First-principles data

Ta2O3I4 (C2/m) by r²SCAN+D4 -> formation energy -1.7 eV/atom
cubic Lu$_3$Sc$_5$Ni$_8$ (Pm-3m, #221) by DFT (r2SCAN) -> formation energy -0.4 eV/atom
tetragonal Mn$_2$GaSi (P4/mmm, #123) by DFT (r2SCAN) -> formation energy -0.2 eV/atom
monoclinic Ga$_2$B$_3$ (C2/m, #12) by DFT (r2SCAN) -> formation energy 0.1 eV/atom